Simulation summary

1. MgCd₃SSe₃ (space group P3m1), biaxial ε_∥ = -3%, (0001) plane: r²SCAN hole mass (harmonic mean over directions) 0.373 m_e, energy relative to the unstrained cell 14.31 meV/atom, mean in-plane stress, positive in tension -2.728 GPa
2. Be₂Cd₃SSe₄ (space group I4̄m2), biaxial ε_∥ = -1.5%, (001) plane: OFR2 hole mass (harmonic mean over directions) 0.314 m_e
3. LaAlP₂O₆ (space group R3̄m), at 15 GPa: HSE06 (remark: doubtful) hole mass (harmonic mean over directions) 1.642 m_e
4. LaMnSbO₆ (space group P312), at 3 GPa: HSE06 (remark: doubtful) hole mass (harmonic mean over directions) 2.844 m_e